Calculated properties

Formula & System & Method & Remark & 0/-1 CTL referenced to the 4H-SiC VBM [eV] \\
\hline
regular C-C bond with added 2 H near the interface of SiO₂ on the polar faces of 4H-SiC (model 4) & 1.1 Å into the 4H-SiC from interface 1, the Si face, (0001), of 4H-SiC against SiO2 & HISS & one site in one model; one charge is only metastable; the same calculation in HSE06 missed its lab check & 4.94 \\